{"compound": "a-Al2O3 with F coverage of 7.2 nm⁻²", "system": "surface Al atom (bonded to F and 4 O, and to Cl of the adsorbate; 1.8 Å below the adsorbate-free surface's top heavy atom) beside intact adsorbed SiMe3Cl, coverage 0.90 per nm²", "method": "PBEsol ΔSCF on r²SCAN+rVV10 geometries", "remark": "its lab check passed, but had no case like this; one small patch, and a learned potential made the glass; the surface is metastable, as it has a lower form; its calibration, in a metal, may not carry over", "core-level Al 2p3/2 binding energy (from the vacuum level of the adsorbate-free surface, calibrated to one measured line) [eV]": 81.52}
{"compound": "pristine RuAl (110) facet", "system": "surface Al atom (bonded to 6 Ru and 3 Al, and to 2 C of the adsorbate; 0.3 Å below the adsorbate-free surface's top heavy atom) beside reacted HfCp(NMe2)3 (split into C11H22HfN3 (on Al and Ru) and H (on Ru)), coverage 1.00 per nm²", "method": "PBEsol ΔSCF on r²SCAN+rVV10 geometries", "remark": "its lab check passed, but had no case like this; its calibration, in a metal, may not carry over; other products may be lower", "core-level Al 2p3/2 binding energy (from the Fermi level, calibrated to one measured line) [eV]": 71.97}
{"compound": "silanol-terminated SiO2 (α-cristobalite, (101) face) with 4.9 single ≡Si–OH sites per nm²", "system": "Al atom (in CH3AlCl; bonded to C and Cl, and to 2 O of the surface) of the adsorbed product of the step O-H* + AlMe2Cl → O-AlMeCl* + CH4, coverage 0.61 per nm²", "method": "PBEsol ΔSCF on r²SCAN+rVV10 geometries", "remark": "its lab check passed, but had no case like this; its calibration, in a metal, may not carry over; the product may have lower forms", "core-level Al 2p3/2 binding energy (from the vacuum level of the adsorbate-free surface, calibrated to one measured line) [eV]": 79.85}
{"compound": "F/AlN(0001) at θ = 0.75 F per surface Al", "system": "surface Al atom (bonded to F and 3 N; 1.7 Å below the adsorbate-free surface's top heavy atom; one of 2 alike) beside intact adsorbed HfCl4, coverage 1.00 per nm²", "method": "PBEsol ΔSCF on r²SCAN+rVV10 geometries", "remark": "its lab check passed, but had no case like this; the slab has an unscreened polarization field; the slab's own field lowers the top's lines by roughly 0.55 eV against the substrate's; its calibration, in a metal, may not carry over; a bond of the surface opens", "core-level Al 2p3/2 binding energy (from the vacuum level of the adsorbate-free surface, calibrated to one measured line) [eV]": 79.56}
{"compound": "pristine NiAl (110) facet", "system": "surface Al atom (bonded to 6 Ni and 2 Al, and to O of the adsorbate; 0.2 Å above the adsorbate-free surface's top heavy atom) beside intact adsorbed iPrOH, coverage 1.08 per nm²", "method": "r²SCAN ΔSCF on r²SCAN+rVV10 geometries", "remark": "its lab check passed, but had no case like this; its calibration, in a metal, may not carry over", "core-level Al 2p3/2 binding energy (from the Fermi level, calibrated to one measured line) [eV]": 72.84}
{"compound": "bare Al(111) slab", "system": "surface Al atom (bonded to 9 Al, and to C of the adsorbate; level with the adsorbate-free surface's top heavy atom) beside the adsorbed product of the step Ru(dmbd)(CO)3 → Ru(dmbd)(CO)2* + CO* (dmbd = 2,3-dimethylbutadiene), coverage 0.91 per nm²", "method": "PBEsol ΔSCF on r²SCAN+rVV10 geometries", "remark": "its lab check passed, but had no case like this; the product may have lower forms", "core-level Al 2p3/2 binding energy (from the Fermi level, calibrated to one measured line) [eV]": 72.90, "core-level Al 2p3/2 binding-energy shift (relative to the substrate's own line) [eV]": 0.26}